Simulation summary

Compound  Symmetry  System  Theory  Result
Pt3Cd3Ga2  Pmm2  P = 4 GPa  RPBE  electronic DOS in a window of about ±0.2 eV centered on the Fermi energy 0.326 states/eV per atom
TiCoAl2  Fm-3m  on the lattice of FeCoAl2  DFT-PBEsol  electronic DOS in a window of about ±0.2 eV centered on the Fermi energy 0.995 states/eV per atom; mean carrier speed at the Fermi energy 1.726 10⁵ m/s; spin polarisation near the Fermi level 82.80 %; maximum site-projected spin moment 0.667 μB
Ti2CN  P-3m1  on the lattice of Zr2CN  DFT-PBE  electronic DOS in a window of about ±0.2 eV centered on the Fermi energy 0.570 states/eV per atom; mean carrier speed at the Fermi energy 2.867 10⁵ m/s
Sr2IrO4  I4/mmm  -  DFT-PBE  electronic DOS in a window of about ±0.2 eV centered on the Fermi energy 0.546 states/eV per atom
V2GaN  P63/mmc  -  AM05  electronic DOS in a window of about ±0.2 eV centered on the Fermi energy 0.775 states/eV per atom
HfTaSnS6  P3m1  -  DFT (LDA)  electronic DOS in a window of about ±0.2 eV centered on the Fermi energy 0.254 states/eV per atom
MgAl2  I4/mmm  P = 4 GPa  DFT-PBE  electronic DOS in a window of about ±0.2 eV centered on the Fermi energy 0.389 states/eV per atom; mean carrier speed at the Fermi energy 10.95 10⁵ m/s
Sc2AlSb3  P-6m2  -  DFT-PBE  electronic DOS in a window of about ±0.2 eV centered on the Fermi energy 0.322 states/eV per atom
VWGe2Si2  P4/mmm  biaxially strained by +2% in the (001) plane  DFT (LDA)  electronic DOS in a window of about ±0.2 eV centered on the Fermi energy 0.361 states/eV per atom
TiVI6  P-31m  uniaxially strained by +1% along [0001]  DFT-PBE  electronic DOS in a window of about ±0.2 eV centered on the Fermi energy 0.558 states/eV per atom; spin polarisation near the Fermi level 53.38 %; maximum site-projected spin moment 2.078 μB
tantalum disulfide  -  two-dimensional crystal  DFT-PBE  electronic DOS in a window of about ±0.2 eV centered on the Fermi energy 0.507 states/eV per atom
CdGeAs4O2  P-6m2  -  DFT-PBE  electronic DOS in a window of about ±0.2 eV centered on the Fermi energy 0.385 states/eV per atom